We ran transition-state theory on r2SCAN+rVV10 (no better than guessing on published processes) on the initial uptake of (cyclopentadienyl)tris(dimethylamido)hafnium after the inhibitor trimethylamine (100 Pa; a full layer wherever it stays) on pristine Ru(0001) compared to a-HfO₂ with a surface OH density of 6.7 per nm² (P_prec = 10 Pa) (remark: this method missed its lab check on sticking probabilities; first steps on ideal surfaces, not a film's selectivity; one patch of a glass that a learned potential made; this approach missed its lab check on selectivity; uptake on Ru(0001) may be too high) and found that its orders of magnitude by which uptake on Ru(0001) is faster than on HfO₂ at 150 °C is -16.2, its orders of magnitude by which uptake on Ru(0001) is faster than on HfO₂ at 250 °C is -15.2 and its orders of magnitude by which uptake on Ru(0001) is faster than on HfO₂ at 350 °C is -14.5.